## amorphous Si3N4 functionalized with NH2 (4.3/nm²) and NH (4.3/nm²), etch step (*N)2(*NH)SiF + HF(g) + NH3(g) → (*N)2SiF2 + *NH2 + NH3(g) (HF breaking the Si-N back bond (to *NH), with NH3 as the proton's relay), reacting Si: initial d(Si-F) = 1.61 Å, d(Si-N) = 1.70, 1.78, 1.82 Å, 1.70 Å bond broken, 1.16 nm² supercell
rev-vdW-DF2//r2SCAN+rVV10 results
remark: not checked against measurements; one patch of a glass that a learned potential made; one site of one small amorphous model; other bonds change too; the surface is metastable, as it has a lower form
reaction energy E_rxn (separated reactants to separated products, best of the sites sampled): 1.08 eV

## (10-10) surface of ruthenium carrying 1.1 Cl per nm² on the terrace, etch step *RuOCl + *Cl → RuOCl2(g) (the Ru is an adatom, and takes Cl from the terrace), periodic surface cell, 0.92 nm² in area
rev-vdW-DF2//r2SCAN+rVV10 results
remark: not checked against measurements; its electronic state is in doubt; r2SCAN+rVV10's magnetism here may be an artefact
ΔE_rxn before desorption of the products: 0.37 eV